crystal & space group & case & theory & remark & result & observed \\
\hline
orthorhombic SnGe$_{2}$ (001) surface & Imma & 9.0 Å thick hydrogen-passivated film & DFT-r2SCAN & - & slab thickness between the outermost non-H nuclei 7.898 Å; d$_{min}$ (non-H atoms only) 2.460 Å & - \\
monoclinic Ni$_{8}$PtY$_{3}$ & Cm & $\mathrm{Y_{Ni}}$ (q = 0) defect (site 3 of 4), supercell size: 36 atoms & DFT-PBEsol & doubtful: it relaxed to a cell whose proportions differ from the given one's by over 8% & density of electronic states g(E) within roughly 0.4 eV on either side of the Fermi level 0.892 states/eV per atom & - \\
Tl2ZrBr6 & - & (001) film, about 12 Å thick (on the ordered crystal's own axes), with Cl for the outermost Br & GW (G₀W₀@PBE) & - & calculated direct band gap 4.779 eV & - \\
orthorhombic Sr$_{3}$SSe$_{2}$ & Immm & $\mathrm{Se_{S}}$ (q = 0) defect, supercell size: 30 atoms & PBEsol+D3 & - & calculated maximum bandgap in the neighbourhood of the Fermi energy 2.398 eV; calculated ε(lowest unoccupied) − ε(highest occupied) 2.398 eV & - \\
rhombohedral Zn$_{3}$Cu$_{2}$Rh$_{2}$ (0001) surface & R-3m & 18.1 Å slab & DFT-HSE06 & - & workfunction 4.50 eV & - \\
trigonal ZrMgSb$_{2}$ & P-3m1 & - & DFT-r2SCAN & - & lattice parameter along the a axis 4.132 Å; lattice parameter c 6.933 Å & - \\
YCuMoWO8 & P1 & - & DFT-HSE06 & - & median of the optical transition energies 6.758 eV & - \\
LiGaSi & F-43m & (110) surface, 22.6 Å film & DFT-HSE06 & - & electron affinity (EA) 4.12 eV & - \\
tetragonal ZnTi$_{8}$ (001) surface & I4/mmm & 3.9 Å slab & DFT-PBEsol & - & surface energy γ 1.72 J/m² & - \\
tetragonal InY$_{5}$Te$_{4}$ & I4/m & - & PET-OMAD-S (machine-learned potential) & - & elastic tensor component C$_{44}$ 15.42 GPa; VRH Poisson's ratio 0.290; longitudinal wave velocity of the polycrystalline aggregate 3.897 km s⁻¹; shear sound speed (polycrystalline) 2.119 km s⁻¹; elastic Debye temperature θ$_{D}$ 231.3 K & - \\
C15 NbCo2 & Fd-3m & Hf substituting for Co, 1 in 16 & DFT-PBEsol & - & ΔE$_{sub}$ 0.82 eV & - \\
monoclinic NiGeP$_{3}$ (010) surface & Cc & 10.6 Å slab & DFT-r2SCAN & - & surface energy γ 0.79 J/m² & - \\
PtNb2Se6 & C2/m & neutral O interstitial, 27-atom cell, from the pure elements & DFT (LDA) & doubtful: it includes the strain energy of another functional's geometry & formation energy -1.31 eV & - \\
tetragonal Sn$_{3}$In & I4/mmm & $\mathrm{Ge_{In}}$ defect, 1-in-8 replacement & GAM & doubtful & density of electronic states g(E) within roughly 0.4 eV on either side of the Fermi level 0.509 states/eV per atom & - \\
SrCa3Zr4N8 & C2/m & - & r2SCAN-L & doubtful: it includes the strain energy of another functional's geometry & ΔH$_{f}$ -1.49 eV atom⁻¹ & - \\
monoclinic Ge$_{3}$Si$_{2}$C & Cm & - & DFT-PBEsol & - & density of electronic states g(E) within roughly 0.4 eV on either side of the Fermi level 0.111 states/eV per atom & - \\
rhombohedral Pb$_{3}$Mg$_{2}$S$_{3}$Se$_{2}$ (11-20) surface & R-3m & 8.0 Å slab & DFT-HSE06 & - & surface energy γ 0.26 J/m² & - \\
monoclinic Bi$_{2}$Sn$_{2}$Au$_{3}$ (110) surface & C2/m & 12.1 Å slab & BEEF-vdW & - & density of electronic states g(E) within roughly 0.2 eV on either side of the Fermi level 0.444 states/eV per atom & - \\
antifluorite magnesium germanide & Fm-3m & $\mathrm{Ti_{Mg}}$ defect, 1-in-32 replacement & DFT-HSE06 & doubtful & calculated maximum bandgap in the neighbourhood of the Fermi energy 0.208 eV & undoped Mg2Ge (Fm-3m): band gap = 0.57 eV (0 K, indirect) \\
tetragonal AgRhTi$_{4}$ (110) surface & P4/mmm & 8.5 Å slab & SevenNet-0 (machine-learned potential) & - & surface energy γ 1.61 J/m² & - \\
monoclinic InAl$_{7}$Pd$_{2}$Ce & Cm & - & HSE12s & - & density of electronic states g(E) within roughly 0.4 eV on either side of the Fermi level 0.178 states/eV per atom; DOS spin polarization near E$_{F}$ -0.17 %; maximum site-projected spin moment 1.000 μB & - \\
tetragonal Zn$_{4}$Pd$_{5}$Sc & P4/mmm & - & DFT (LDA) & - & density of electronic states g(E) within roughly 0.2 eV on either side of the Fermi level 0.331 states/eV per atom & - \\
hexagonal Pt$_{3}$Y$_{7}$ & P6$_{3}$mc & $\mathrm{Vac_{Y}}$ (q = 0) defect (site 3 of 3), 40-site supercell, μ_Pt at the Pt-rich limit & DFT-HSE06 & doubtful: it includes the strain energy of another functional's geometry & formation energy 0.28 eV & - \\
LaBiFe2O6 & R32 & - & SCAN & - & density of electronic states g(E) within roughly 0.4 eV on either side of the Fermi level 0.196 states/eV per atom; DOS spin polarization near E$_{F}$ -35.16 %; maximum site-projected spin moment 4.153 μB & - \\